First-principles data

With RPBE, we obtain for orthorhombic Sn2La [Cmmm, #65] (compare: mixture) a volume in RPBE of 30.28 Å³ per atom and a formation energy in RPBE of -0.630 eV per atom.